{"formula": "monoclinic cobalt diantimonide", "sg": "P21/c", "case": "(001) surface, film thickness 11.5 Å", "xc": "PBEsol", "γ_surf [J m-2]": 1.0}
{"formula": "intermetallic Be3Cu", "sg": "C2/m", "xc": "PBE", "electronic DOS in a window of about ±0.4 eV centered on the Fermi energy [states/eV per atom]": 0.158}
{"formula": "ordered In0.5Ga0.5Te", "sg": "R-3m", "xc": "vdW-DF-cx", "volume per atom [A^3/atom]": 28}
{"formula": "cesium manganese phosphide CsMn2P2", "sg": "I4/mmm", "case": "substitutional Ba impurity at the Cs site, substitution level 1/5", "xc": "PBEsol", "substitutional energy [eV]": -1.1}
{"formula": "strontium silicide SrSi6", "sg": "Cmcm", "xc": "PW91", "electronic DOS in a window of about ±0.4 eV centered on the Fermi energy [states/eV per atom]": 0.281}
{"formula": "Ru2Si", "sg": "Pnma", "case": "(001) surface, 7.4 Å film", "xc": "PBEsol", "E_vac − E_F [eV]": 4.7}
{"formula": "ordered Mg0.5Zn0.5Se", "sg": "R3m", "case": "neutral Zn vacancy, 28-atom host supercell, chemical potentials taken from the elemental phases", "xc": "PET-OMat-S (machine-learned potential)", "energy of formation [eV]": 3.6}
{"formula": "intermetallic Ni3Sn3Bi", "sg": "Cm", "xc": "PBEsol", "enthalpy of formation [eV atom⁻¹]": -0.2}